Calculated properties

monoclinic ordered AgHg<sub>2</sub>CdInTe<sub>0.5</sub>S<sub>4.5</sub> [C2] by HSE06 with spin-orbit coupling => energy gap E<sub>g</sub> from HSE06 with spin-orbit interaction 0.94 eV
tetragonal Zr<sub>3</sub>Pt<sub>2</sub>CuIn<sub>2</sub>Sb [I-4m2] by HSE06 with spin-orbit coupling => energy gap E<sub>g</sub> from HSE06 with spin-orbit interaction 0.45 eV, E<sub>inv</sub> (HSE06, negative for inverted bands) 0.66 eV
monoclinic OsAs<sub>4</sub> [P2<sub>1</sub>/c] by HSE06 with spin-orbit coupling => energy gap E<sub>g</sub> from HSE06 with spin-orbit interaction 0.51 eV, E<sub>inv</sub> (HSE06, negative for inverted bands) 0.72 eV